formula & symmetry & system & functional & remark & result \\
\hline
a-HfO2 with an OH site density of 6.7 sites/nm² & - & reaction O-H* + HfCp(OMe)3 → O-Hf(C5H5)(OMe)2* + MeOH (HfCp(OMe)3 = (cyclopentadienyl)trimethoxohafnium) at a full inhibitor layer of bis(dimethylamino)dimethylsilane (bound by SiMe2(NMe2)2 + H* → SiC4H12N* + C2H7N; 1.7 per nm²), surface cell area 1.19 nm² & r²SCAN+rVV10 & not checked against measurements; includes a rearrangement of the surface; one patch of a glass that a learned potential made & E(adsorbed products) − E(separated reactants) -0.93 eV; ΔE, separated reactants → separated products -0.20 eV \\
neutral Mg atom interacting with a neutral Ar atom in vacuum & - & lowest-energy electronic solution found, vs. two non-interacting atoms & scalar-relativistic Hartree-Fock & not checked against measurements & E_int at R = 0.4 Å 1061.7 eV; E_int at R = 0.45 Å 789.8 eV; E_int at R = 0.5 Å 583.3 eV; E_int at R = 0.6 Å 335.2 eV; E_int at R = 0.7 Å 207.5 eV; E_int at R = 0.8 Å 137.5 eV \\
Si & Fd-3m & substitutional Rh on the Si site at the 90° Shockley partial dislocation, Burgers vector 1/6⟨112⟩, line along ⟨110⟩, glide plane (111), core structure: glide set, with the double-period reconstruction, one defect per 15.4 Å of line & HSE06 on r²SCAN geometries & the same calculation in r2SCAN missed its lab check & defect–dislocation binding energy at E_F = E_V + 0.09 eV, positive for attraction 0.23 eV; defect–dislocation binding energy at E_F = E_V + 0.97 eV, positive for attraction 1.31 eV \\
shorted FeCAP made of (001)-oriented Pca21 Hf0.5Zr0.5O2 and W(110) electrodes & - & film: ordered alloy of 8 cation planes, electrodes: bcc W strained to the film, interfaces: abrupt, single domain, P reference: cubic fluorite, added H at top interface: 1/2 per outermost cation, P direction: away from top interface & HSE06 band edges on the r²SCAN+rVV10 line-up & this method missed its lab check & electron Schottky barrier height with polarization pointing away from the interface 2.26 eV; Φ_n (P pointing toward the interface) 2.34 eV; hole barrier height for polarization directed away from the interface 3.51 eV; hole barrier Φ_h at the interface with positive bound polarization charge 3.44 eV \\
second transition state in the aqueous cleavage of the P-O bond of [PH(O)2-OPH(O)2]²⁻ by water & - & 3 further explicit waters, in pure water, associative path; at this point: P-O breaks & B3LYP-D4/C-PCM & continuum solvation is poor at so high a charge & distance between the central P and the leaving O 2.118 angstrom; modulus of the imaginary frequency ω_i 122 1/cm \\
aqueous conversion of [Zn(C6H5O3)(H2O)4]⁺ (octahedral, singlet, ligand bound by 1 carbonyl O and 1 phenolic O) to [Zn(C6H5O3)(H2O)3]⁺ (trigonal bipyramidal, singlet, ligand bound by 1 carbonyl O and 1 phenolic O) & - & balanced by liquid water; ligand, in any protonation state: maltolate & ωB97M-V/SMD//B3LYP-D4 with no outer waters & not checked against measurements & standard free energy change ΔG° at 25 °C 1.7 kJ mol⁻¹ \\
MoSi2 & I4/mmm & Rh substituting for Si & PBEsol & not checked against measurements & E_f − E_f,min for Rh sites, Mo-rich limit bounded by zero native defect formation energy 0.00 eV; E_f − E_f,min for Rh sites, Si-rich limit bounded by zero native defect formation energy 6.48 eV; ΔE_f relative to the most stable Rh site (midpoint chemical potentials) 2.17 eV \\
Zn in place of one Rh atom in the top plane of the Rh(111) surface & - & - & RPBE on rescaled rev-vdW-DF2 geometries & the same calculation in rev-vdW-DF2 missed its lab check on pure metals & substitution energy of Zn for Rh relative to bulk Zn and bulk Rh -0.95 eV; segregation energy E_seg with respect to the same type of site at a depth of 4.3 Å (negative if this site is favoured) -0.66 eV \\
the aqueous cleavage of the Si-O bond of Si(OH)2F-OSiH3 (a cluster model of SiO2) by OH⁻ & - & 3 further explicit waters, etchant at 1 mol/L, an alternative to the lowest path found, associative path & DLPNO-CCSD(T)/CBS//B3LYP-D4 plus ωB97M-V/SMD solvation & this method missed its lab check & Gibbs energy of activation at 25 °C taken as the largest increase from the reactants or any preceding minimum 67.1 kJ mol⁻¹ \\
SiC & P63mc & Si occupying the C lattice site at a (4,4)-type quadruple Shockley fault lying in the (0001) plane, 4H, Zhdanov sequence towards the Si face, q = 0 & r²SCAN (VASP) & not checked against measurements & stacking-fault segregation energy (site closest to the fault plane, bulk k-site reference, negative if favorable) 0.034 eV; minimum segregation energy over sites near the fault (with respect to the cubic site in the bulk, negative for attraction) 0.007 eV \\
2H-MoS2 & - & H at an interstitial site, 2H polytype, experimental lattice constants, charge state -1 & r2SCAN & - & average Bader charge of 2 S atoms 3.6 Å from the defect center -0.64 e; Bader atomic charge at a single S site (distance to defect centre: 3.7 Å) -0.62 e; Bader atomic charge at a single Mo site (distance to defect centre: 3.8 Å) 1.24 e; average Bader charge of 2 Mo atoms 4.1 Å from the defect center 1.24 e; Bader atomic charge at a single Mo site (distance to defect centre: 4.2 Å) 1.16 e; Bader atomic charge at a single S site (distance to defect centre: 4.4 Å) -0.66 e \\
a-TiO2 with an OH site density of 4.1 sites/nm² & - & reaction O-H* + Ru(tmm)(CO)3 → O-Ru(CO)3(tmm·H)* (Ru(tmm)(CO)3 = tricarbonyl(trimethylenemethane)ruthenium) at a full inhibitor layer of butylphosphonic acid (bound by BuPO3H2 + OH* → PC4H10O3* + H2O; 3.4 per nm²), 1.46 nm² supercell, gas pressure 10 Pa & transition-state theory on optB88-vdW//r²SCAN+rVV10 & not checked against measurements; from a constrained structure, not a true saddle; one patch of a glass that a learned potential made; with estimated vibrations & log10(k/s⁻¹) from the adsorbed state at 250 °C -45.8 \\
EtSH adsorbed on Ir(111), with a quarter layer of O in fcc hollows (2×2) & - & not dissociated, surface concentration 0.98E14 cm-2 & vdW-DF2 & not checked against measurements & electronic adsorption energy ΔE_ads, exothermic negative -1.14 eV \\
Ta/h-BN (one Ta atom, pristine unsupported monolayer) & - & - & HSE06+rVV10 on r²SCAN+rVV10 geometries & not checked against measurements; assumes that the spin changes freely & through-sheet diffusion barrier from where the atom lands 4.09 eV \\
Al2Pt & Fm-3m & O at an interstitial site & r2SCAN & - & defect relaxation volume (192-site supercell) 11.4 Å3; shortest defect–Al distance 1.73 angstrom; Bader net charge of the oxygen atom forming the defect -1.56 e \\
the aqueous equilibrium [Ga(H2O)6]³⁺ + C5H5N ⇌ [Ga(C5H5N)(H2O)5]³⁺ + H2O & - & ligand, in any protonation state: pyridine & ωB97M-V/SMD//B3LYP-D4 with 12 explicit outer waters & this method missed its lab check; the method's mean absolute error on like measurements is 1.8 log units & binding constant expressed as log10 K at 25 °C 4.0; standard reaction free energy ΔG° at 25 °C -22.6 kJ mol⁻¹ \\
reaction in which H2O2 oxidizes the Si-Si bond of the silicon model cluster Si(OH)3-SiH3 in water & - & 1 further explicit water, etchant at 1 mol/L, multistep oxidation & DLPNO-CCSD(T)/CBS//B3LYP-D4 plus ωB97M-V/SMD solvation & this method missed its lab check; the change with temperature is unreliable & decadic logarithm of the Eyring–Polanyi rate per bond in s⁻¹ at 80 °C with etchant at 1 mol dm⁻³ -5.9 \\
reaction MoH* + H* → Mo* + H2* on Si-terminated Mo5Si3(110) & - & - & optB88-vdW//rev-vdW-DF2 & this method puts whole depositions too far uphill & reaction energy at infinite separation of the adsorbed species 1.02 eV \\
gaseous Re(OH)4⁻ & - & triplet, anion of: tetrahydroxorhenium & r²SCAN-D4//ωB97X-D3(BJ) & a ground state's spin is unsure & electronic energy difference E(quintet) − E(triplet) 0.09 eV \\
electron-induced dipolar dissociation of gaseous MoSF3 into F⁻ and MoSF2⁺ & - & - & r²SCAN-D4//ωB97X-D3(BJ) & not checked against measurements & thermochemical threshold at 0 K 10.37 eV \\
InH + I channel of gas-phase InHI dissociation & - & - & PBE0-D3(BJ)//ωB97X-D3(BJ) & not checked against measurements & BDE at 0 K 1.74 eV \\
antipolar orthorhombic (Pbca) HfO2 with Cd on 6.25% of the cation sites and compensating vacancies on 3.12% of the O sites & - & stress-free, one quasi-random Hf30Cd2O62 cell & r²SCAN+rVV10 & not checked against measurements & shortest pseudocubic lattice parameter 4.986 angstrom; intermediate-length cell edge in the pseudocubic setting 5.084 angstrom; longest cell edge in the pseudocubic setting 5.231 angstrom \\
adsorption of Cr(acac)3 on hydroxylated α-Al2O3(0001) carrying 15.3 bridging OH per nm² & - & not dissociated, surface concentration 0.73E14 cm-2 & r²SCAN+rVV10 & - & surface deformation energy 0.15 eV; adsorbate contribution to the deformation energy 0.43 eV; interaction energy of the deformed adsorbate and surface -1.55 eV; non-local van der Waals contribution to the adsorption energy -0.85 eV \\
tetragonal PbTiO3 & P4mm & interstitial Al & DD-RSH-CAM & this charge state isn't settled & shortest Al–O separation, defect charge +3 1.78 angstrom; shortest Al–O separation, defect charge +2 1.78 angstrom \\